Crystal & Symmetry & System & Method & Remark & Formation enthalpy [eV atom⁻¹] \\
\hline
MnCr2PbSe6 & R3 & - & rSCAN & doubtful: it includes the strain energy of another functional's geometry & -0.62 \\
Ba$_{2}$Pb$_{4}$TiO$_{8}$ & I4/mmm & - & r²SCAN & - & -1.99 \\
NiAgPd$_{2}$Sn$_{2}$ & P3m1 & - & SCAN+rVV10 & doubtful: it includes the strain energy of another functional's geometry & -0.28 \\
As3 Ge2 Hg2 P1 & #5 & - & r2SCAN+D3(BJ) & doubtful: it includes the strain energy of another functional's geometry & 0.02 \\
TaZnTl$_{2}$ & P4/mmm & - & WC & doubtful: it includes the strain energy of another functional's geometry & 0.57 \\
Cu2HgGeS3Se & Cm & - & GGA-PBEsol & - & -0.32 \\
Ga$_{5}$B$_{3}$N$_{7}$As & P3m1 & - & MACE-MPA-0 (machine-learned potential) & doubtful: it includes the strain energy of another functional's geometry & -0.30 \\
CaMgSb & I4/mmm & - & HSE06 & doubtful: it includes the strain energy of another functional's geometry & -0.82 \\
Zr$_{3}$NbAl$_{2}$C$_{2}$ & P$\bar{3}$m1 & P-3m1 order with 0% unlike pairs & MACE-MPA-0 (machine-learned potential) & - & -0.65 \\
C$_{5}$FeS$_{5}$ & C2/c & - & rev-vdW-DF2 & doubtful: it includes the strain energy of another functional's geometry & 0.60 \\
Ba3V2O3S4 & P63 & - & r2SCAN+rVV10 & doubtful: it includes the strain energy of another functional's geometry & -2.48 \\
La$_{2}$Rh$_{2}$PdSi$_{3}$ & Amm2 & - & PET-MAD-S 1.6 (machine-learned potential) & - & -1.12 \\
Y$_{2}$TiCu$_{6}$ & P6/mmm & - & GGA-PBEsol & - & -0.07 \\
FeRh$_{4}$ZnIn$_{2}$ & P4/mmm & - & MACE-MPA-0 (machine-learned potential) & - & -0.34 \\
Sr$_{2}$SH$_{2}$ & P$\bar{3}$m1 & - & SG4 & - & -1.11 \\
Ti$_{2}$Co$_{3}$Si & P6$_{3}$/mmc & - & rMS-RPBEl & - & -0.60 \\
ScHfFeGe2 & C2/m & - & MACE-MPA-0 (machine-learned potential) & - & -0.63 \\
Co$_{3}$Pt$_{2}$ & P$\bar{3}$m1 & - & LDA & doubtful: it includes the strain energy of another functional's geometry & 0.28 \\
Ba$_{2}$PdHg$_{3}$Ga$_{4}$ & P$\bar{4}$m2 & - & HSE06 & - & -0.48 \\
CsAs$_{4}$N$_{3}$O$_{6}$ & P6/mmm & - & SOGGA & doubtful: it includes the strain energy of another functional's geometry & -0.97 \\
WCu & Pmma & - & HSE06 & - & 0.48 \\
ZrWSnS6 & P3m1 & - & optPBE-vdW & doubtful: it includes the strain energy of another functional's geometry & -0.89 \\
ScCuAlSn & Pmmm & - & OFR2 & - & -0.36 \\
V$_{2}$PdHgS$_{4}$ & P312 & - & PET-MAD-S 1.6 (machine-learned potential) & - & -0.84 \\
Sc$_{3}$Te$_{4}$ & I$\bar{4}$3d & - & GGA-PBEsol & - & -1.09 \\
HfMo$_{3}$Ti$_{2}$N$_{6}$ & P3m1 & - & MACE-MPA-0 (machine-learned potential) & - & -0.91 \\
Na$_{2}$MgZrSeS$_{3}$ & C2/m & C2/m order with 44% unlike pairs & HSE06 & - & -1.54 \\
Mg5Ag6In & Immm & - & HSE06 & - & -0.22 \\
SnGe4S5 & C2/m & - & GGA-PBEsol & - & -0.32 \\
MnPtTe & R3m & - & GGA-PBEsol & - & -0.12 \\
Ba3WO6 & Fm-3m & - & GGA-PBEsol & - & -2.62 \\
LaGaH$_{6}$ & R$\bar{3}$m & - & RPA@r2SCAN & - & -0.08 \\